{"compound": "the gas-phase dissociative ionization e⁻ + SiH(OMe)3 → Si(OMe)3 + H⁺ + 2 e⁻", "method": "B2GP-PLYP-D3(BJ)//ωB97X-D3(BJ)", "remark": "not checked against measurements", "thermochemical threshold Eth(0 K) [eV]": 17.62}
{"compound": "ZnInGaO4", "space_group": "R3m", "system": "V on Ga's site, ordered model, charge +2", "method": "DFT-PBEsol", "remark": "its small supercell probably lowers the symmetry", "on-site spring constant k_min of vanadium in the most compliant direction [eV/Å²]": 20.5, "on-site force constant of V along the intermediate principal axis [eV/Å²]": 39.6, "on-site spring constant k_max of vanadium in the direction of greatest stiffness [eV/Å²]": 39.6}
{"compound": "gaseous SiMe2(NH2)2", "system": "name: diaminodimethylsilane", "method": "B2GP-PLYP-D3(BJ)//ωB97X-D3(BJ)", "remark": "not checked against measurements", "first vertical ionization energy [eV]": 9.11, "adiabatic IP [eV]": 8.43}
{"compound": "NiAl", "space_group": "Pm-3m", "system": "Ni on Al's site", "method": "r²SCAN + defect scattering theory", "remark": "not checked against measurements", "dρ_0/dc (c → 0) [μΩ cm per at.%]": 3.65}
{"compound": "otherwise H-passivated Si(110) surface", "system": "reaction GeH3* → GeH* + H2(g) (elimination from an adsorbed fragment; the group's H leaves with one of its own H atoms) at two bonded surface atoms (Ge-GeH3 and Ge-H), in-plane supercell area 1.25 nm²", "method": "HSE06-D3(BJ)//r²SCAN+rVV10", "remark": "not checked against measurements; the surface rearranged as it relaxed", "overall reaction energy, products separated [eV]": 1.56, "reaction energy ΔE before by-product desorption, products adsorbed [eV]": 1.40, "energy of desorption of the gaseous product [eV]": 0.16}
{"compound": "gas-phase dissociation Ge(allyl)Cl3⁻ → GeCl3⁻ + allyl", "method": "ωB97M-V//ωB97X-D3(BJ)", "remark": "not checked against measurements", "reaction energy for dissociation at 0 K [eV]": 0.16}
{"compound": "Ti-substituted Pca2₁ ZrO₂, 12.5% of cation sites", "system": "zero pressure, one Zr₂₈Ti₄O₆₄ SQS", "method": "r²SCAN+rVV10", "remark": "not checked against measurements; uncertain, as one strain is very soft", "K_VRH [GPa]": 149, "Hill shear modulus, GH [GPa]": 97}
{"compound": "single Co adatom on the Cu(100) surface alloy with 25 at.% Si in the outermost layer", "method": "DFT-PBEsol", "remark": "not checked against measurements; the adatom is metastable, as it's lower once it enters or rearranges the surface; the added element's arrangement is assumed", "minimum activation energy for surface diffusion by hopping [eV]": 1.348, "adatom–surface atom exchange barrier, Eex [eV]": 0.120}